Calculated properties

When a film with its surfaces parallel to the (110) planes of Ni₃InAl₂ (approximately 8 Å thick, indexed in the ordered unit cell, with Ga on the outermost Al sites) is calculated with r2SCAN meta-GGA, the workfunction is 4.68 eV. We ran DFT (PBEsol) on a film with its surfaces parallel to the (100) planes of CaAgCuSi₂ (ca. 8 Å thick) and found that its workfunction is 4.03 eV. We ran r2SCAN meta-GGA on a (100)-oriented orthorhombic MgYAl₄ surface in Immm (8.9 Å thick layer) and found that its workfunction is 4.12 eV. We ran DFT (PBEsol) on a (0001)-oriented rhombohedral Ta₅Mo₂ surface in R3̄m (13.0 Å thick layer) and found that its workfunction is 3.77 eV. When a (110)-oriented tetragonal Sc₃AgIn₂ surface in P4/mmm (4.7 Å thick layer) is calculated with HSE06 hybrid DFT, the workfunction is 3.72 eV. We ran mBEEF on a film with its surfaces parallel to the (110) planes of YNiCu (approximately 9 Å thick, indexed in the ordered unit cell, with Au on the outermost Cu sites) and found that its workfunction is 3.64 eV. When the (10-11) surface of GdGa2 in P6/mmm (10.8 Å film) is calculated with HSEsol, the workfunction is 4.02 eV. We ran DFT (PBEsol) on a (112̄0)-oriented rhombohedral YNi₂In surface in R3̄m (4.4 Å thick layer) and found that its workfunction is 3.12 eV. When a (101̄1)-oriented hexagonal Ca₃Sn surface in P6₃/mmc (8.2 Å thick layer) is calculated with DFT (PBEsol), the workfunction is 3.20 eV. We ran HISS on a film with its surfaces parallel to the (112̄0) planes of LaAuGe (approximately 9 Å thick, indexed in the ordered unit cell, with Cu on the outermost Au sites) and found that its workfunction is 3.39 eV. When an atomically thin sheet of tetragonal V₃S₂ in I4/mmm (layer count 3) is calculated with r2SCAN+rVV10, the workfunction is 4.41 eV. When a (001)-oriented tetragonal Ba₄In₂O surface in I4₁/amd (15.2 Å thick layer) is calculated with HSE06 hybrid DFT, the workfunction is 2.49 eV. When a (112̄0)-oriented rhombohedral IrPtTe₆ surface in R3̄ (13.1 Å thick layer) is calculated with DFT (PBEsol), the workfunction is 4.57 eV. When a film with its surfaces parallel to the (111) planes of Mg₃Ga (ca. 12 Å thick) is calculated with SCAN+rVV10, the workfunction is 3.89 eV. We ran HISS on an indium-on-iron substitution in a sheet of Fe₂Ga₂S₅ (substitution level 1/8) (remark: not the ground state; doubtful: this k-mesh is coarse for a metal) and found that its workfunction is 3.29 eV. When the (110) surface of Y3NbRu4 in P4/mmm (11.6 Å film) is calculated with HISS, the workfunction is 3.61 eV. We ran DFT-LDA on an atomically thin sheet of Ni₅AsTe₂ and found that its workfunction is 4.06 eV. We ran v2-sregTM on a (110)-oriented monoclinic Sc₃Te₂Se₂ surface in C2/m (11.1 Å thick layer) and found that its workfunction is 4.22 eV. When a (010)-oriented monoclinic Mo₂P₃As surface in Cm (6.3 Å thick layer) is calculated with r2SCAN meta-GGA, the workfunction is 4.56 eV. When a (112̄0)-oriented trigonal Ta₂CN surface in P3m1 (4.8 Å thick layer) is calculated with r2SCAN meta-GGA, the workfunction is 3.74 eV. When a (100)-oriented tetragonal TaFePt₂ surface in I4/mmm (3.8 Å thick layer) is calculated with v2-sregTM, the workfunction is 4.86 eV. We ran r2SCAN meta-GGA on a (010)-oriented monoclinic ZrMo₃C₂N₂ surface in C2/m (7.4 Å thick layer) and found that its workfunction is 3.59 eV. When the (100) surface of CaZn2GaAl in I-4m2 (10.1 Å film) is calculated with EV93, the workfunction is 3.48 eV. When a (110)-oriented tetragonal Sc₅Ru₄Rh surface in P4/mmm (6.7 Å thick layer) is calculated with optB88-vdW, the workfunction is 4.52 eV. When the (111) surface of Cs2WBr6 in Fm-3m (12.2 Å film) is calculated with DFT (PBEsol), the workfunction is 4.04 eV. We ran DFT (PBEsol) on a (100)-oriented tetragonal Zr₃TiN₄ surface in I4/mmm (9.0 Å thick layer) and found that its workfunction is 2.33 eV. When the (10-10) surface of Nb2IrAl3 in P63/mmc (4.5 Å film) is calculated with HSE06 hybrid DFT, the workfunction is 3.71 eV. We ran HSE06 hybrid DFT on a (101̄0)-oriented h-ScRuSi surface (17.8 Å thick layer) (remark: doubtful) and found that its workfunction is 4.05 eV. We ran r2SCAN meta-GGA on the (100) surface of SrNiGe2 in Cmmm (10.3 Å film) and found that its workfunction is 3.57 eV. We ran TM on a (112̄0)-oriented rhombohedral Ba₂Pt surface in R3̄m (9.0 Å thick layer) and found that its workfunction is 2.36 eV. We ran r2SCAN meta-GGA on a (110)-oriented tetragonal VCo₈ surface in I4/mmm (20.9 Å thick layer) (remark: doubtful) and found that its workfunction is 4.28 eV. We ran TM on an atomically thin sheet of monoclinic ZrSeTe in C2/m (1 monolayer) and found that its workfunction is 4.96 eV.